* CuNdS2 (space group P2_1/c): r2SCAN elastic constant C44 46.1 GPa, elastic constant C55 37.9 GPa, elastic constant C66 53.7 GPa, elastic constant C15 4.0 GPa, elastic constant C25 -1.9 GPa, elastic constant C35 -5.3 GPa